compound, symmetry, system, observed, functional, remark, result
MgNa₄Te₂Cl₂, I4/mmm, -, -, PBE, -, lowest optical phonon at the zone centre (negative if imaginary) 10.75 cm⁻¹
Pd₂Pt (0 0 1) surface, I4/mmm, film thickness 17.8 Å, -, PW91, -, density of states within about 0.2 eV of the Fermi level 2.070 states/eV per atom
TiSi₂O₆, C2, "P on the O site (PO) (site 3 of 3), 16.7% P doping", -, HSE03, doubtful, calculated widest gap near the Fermi level 1.729 eV
GaAlS3, P-1, "neutral S-on-Al antisite, 30-atom cell", -, PBE, -, mean outward shift of the defect site's first shell of neighbours 0.102 Å; largest shift of a host atom 0.347 Å
InSb₃Te₆, -, "As on the Te site (AsTe) (site 5 of 6) in a sheet, 1 in every 12 substituted", -, PBEsol, doubtful, work function 4.89 eV
Pt3Te2, I4/mmm, "sheet, 2 layers", -, rev-vdW-DF2, doubtful, density of states within about 0.2 eV of the Fermi level 0.416 states/eV per atom
indium antimonide (1 1 0) surface, -, film thickness 9.4 Å, "electron affinity = 4.59 eV (single crystal, (110) face, photoelectric threshold minus gap)", r2SCAN, -, electron affinity 3.80 eV
Mo₂S₃Se, P1̄, "Fe on the Mo site (FeMo) (next to 4 S and 2 Se), 1 in every 8 substituted", -, MS2, doubtful: it includes the strain energy of another functional's geometry, substitution energy 2.81 eV
NiCoGeSi (1 0 0) surface, P2₁, film thickness 9.1 Å, -, PBE, -, density of states within about 0.2 eV of the Fermi level 0.546 states/eV per atom
SnSiO₄, Cmmm, -, -, MACE-MPA-0+D3(BJ) (machine-learned potential), -, volume 10.1 Å³/atom
MoHfP₂, Imm2, -, -, PET-MAD-S 1.6 (machine-learned potential), -, formation energy -1.00 eV/atom
WCrO6, P4/n, -, -, LDA, -, volume 11.8 Å³/atom